DFT results

1. Al3Ir (P6_3/mmc), antisite mixing between the sublattices, long-range order parameter 0.00, where 1 is ordered and 0 random, atoms at rest, averaged over directions: PBEsol + Kubo-Greenwood (remark: not checked against measurements; the perfect host distorts too; the lattice partly rebuilt itself on relaxing; a cell changed shape, which a film might not allow; not fully relaxed) residual (zero-temperature) resistivity 195 micro-ohm cm
2. amorphous InGaZnO4 of low density (4.75 g/cm³), O atom (bonded to 3 In and 1 Ga; 3.19 Å from the defect) at interstitial H (charge -1; as H on metal; nearest metals Ga at 1.7 Å, In at 2.0 Å, In at 2.4 Å, In at 3.2 Å and Ga at 3.4 Å): HSE06 on r2SCAN geometries (remark: such values missed their lab check; a learned potential made the glass; usually not the lowest form at this charge) ¹⁷O QCC (C_Q) -2.89 MHz
3. the reaction Al(CH3CH(CH2)CH3)2(N(CH3)2)* → Al(CH3CH(CH2)CH3)(N(CH3)2)* + CH3CH(CH2)CH3* on Al-terminated γ-TiAl(110): rev-vdW-DF2 aluminum-carbon distance in the activated complex (bond being broken) 2.45 angstrom, magnitude of the imaginary frequency at the transition state in the rigid-slab approximation 58 cm⁻¹, net Bader charge of the adsorbate at the transition state -1.03 e, zero-point energy correction to the forward activation energy -0.02 eV
4. interstitial Ir in amorphous Cu50Zr50, relaxed from the largest voids, mean over sites: PBEsol on r2SCAN geometries (remark: the same calculation in r2SCAN missed its lab check; a learned potential made the glass; some hops end in hardly any well; other atoms move most in some hops; single hops understate the barrier to diffusion) lowest single-hop migration barrier 0.55 eV
5. pre-reaction complex in the gas-phase reaction of HfCl4 with Si(OCH3)(OSiH3)3 to give Hf(OSi(OSiH3)3)Cl3 and CH3Cl, singlet; second reactant: a molecular model of a methoxy group; surface modeled: silica: ωB97X-D3(BJ) ΔS with respect to the free reactants at 298 K and 1 bar -217.8 J/(mol K), Hf–O bond length (additional bond between the reactants) 2.33 angstrom, MBO(Hf–O) for the additional bond between reactants 1 and 2 0.28, Hirshfeld charge of the first reactant fragment -0.28 e
6. amorphous In-Ga-Zn oxide (In:Ga:Zn = 5:1:6): r²SCAN (remark: a learned potential made the glass) high-frequency relative permittivity (ε∞) 4.39, density 6.14 g/cm³
7. moly disilicide (I4/mmm), C11b structure, in compression along [100], other stresses relaxed: r²SCAN (remark: past the first instability in r2SCAN) σ_true (compression positive) at compressive strain ε = 12% 50.2 GPa, σ_true (compression positive) at compressive strain ε = 14% 56.0 GPa, σ_true (compression positive) at compressive strain ε = 15.1% 57.1 GPa, σ_true (compression positive) at compressive strain ε = 16% 56.3 GPa, σ_true (compression positive) at compressive strain ε = 16.2% 23.6 GPa, σ_true (compression positive) at compressive strain ε = 16.5% 19.1 GPa
8. CH3CH(CH3)OH(a) → CH3C(CH3)OH(a) + H(a) on the Rh(111) facet: rev-vdW-DF2 (remark: not checked against measurements) reaction energy with each species adsorbed separately -0.11 eV